First-principles data

Sr$_2$ZnO$_2$I$_2$ (I4/mmm, No. 139); r2SCAN+D4; computed minimum direct band gap: 3.316 eV
Ga4BP5 (R3m), (11-20) surface, 5.6 Å film; HISS; computed minimum direct band gap: 0.981 eV
(110) fluorite-type HgF$_2$ surface, 15.7 Å film; DFT (r2SCAN); computed minimum direct band gap: 1.550 eV
NaLiSeO4 (I-4), (100) surface, 5.3 Å film; hybrid DFT (HSE06); computed minimum direct band gap: 6.189 eV